First-principles data

crystal & symmetry & system & theory & remark & result & experiment \\
\hline
Mg$_3$ZrCu$_8$ & P3m1 & Co at the Cu position (site 1 of 4), 1 out of 24 & DFT-HSE06 & - & DOS near E$_F$ (about ±0.4 eV) 0.361 states/eV per atom; spin polarization ratio near the Fermi energy -0.63 %; net spin magnetization integrated over the cell 1.862 μ_B; largest atomic spin magnetic moment 1.972 μ_B & - \\
KSrBr$_3$ & Cmcm & Cl at the Br position (next to 2 K and 2 Sr), 1 out of 18 & DD-PBE0 & - & calculated largest spacing between adjacent energy levels near the Fermi level 7.206 eV; calculated highest occupied to lowest unoccupied eigenvalue gap 7.206 eV & - \\
CdGa$_2$HfO$_6$ & P$\bar{3}$m1 & (10$\bar{1}$0) surface plane, d$_{slab}$ = 8.9 Å & DFT-PBEsol & - & surface energy γ 0.68 J m-2 & - \\
Sr2SbBr & I41/amd & (101) surface, 17.5 Å film & DFT (LDA) & doubtful: it includes the strain energy of another functional's geometry & surface energy γ 0.43 J m-2 & - \\
CaNi$_4$Sb$_2$ & P4$_2$/mnm & neutral Ca vacancy, 28-atom cell, μ$_i$ = μ$_i$(pure element) & BLYP & doubtful: it includes the strain energy of another functional's geometry & formation enthalpy 1.66 eV & - \\
AgGaTe2 & P21/c & (010) surface, 12.2 Å film & DFT-r2SCAN & - & E$_{vac}$ − E$_{CBM}$ 3.94 eV & - \\
α-tellurium dioxide & P4$_1$2$_1$2 & - & DFT-HSE06 & - & calculated largest spacing between adjacent energy levels near the Fermi level 4.143 eV; calculated highest occupied to lowest unoccupied eigenvalue gap 4.143 eV & optical gap = 3.5 eV \\
ordered In$_{0.25}$Ga$_{0.75}$Se & - & neutral Ga vacancy (site 1 of 3) in a sheet, simulation box of 32 atoms & DFT-HSE06 & doubtful: the moment doesn't fit the electron count, so bands are partly filled on this k-mesh & calculated largest spacing between adjacent energy levels near the Fermi level 1.773 eV; calculated highest occupied to lowest unoccupied eigenvalue gap 0.000 eV; net spin magnetization integrated over the cell 0.500 μ_B; largest atomic spin magnetic moment 0.021 μ_B & - \\
SnGe3Si3C & Pm & - & DFT-r2SCAN & - & average distance from Ge to its 4 nearest neighbors 2.376 Å; average distance from Sn to its 4 nearest neighbors 2.474 Å & - \\
YIrZn & P31m & neutral Y on the Ir site (next to 3 Y and 6 Zn), simulation box of 27 atoms & DFT-r2SCAN & - & DOS near E$_F$ (about ±0.4 eV) 0.566 states/eV per atom & - \\
CdAl$_4$SbAs$_3$Se & Pm & - & DFT-PBEsol & - & cell volume per atom 25.0 Å^3/atom & - \\
Pd$_{18}$Tl$_2$In$_{25}$ & Cm & middle pair & DFT-PBEsol & doubtful: the reference from which the result counts may be unsound & energy of the pair relative to the two isolated defects 0.109 eV & - \\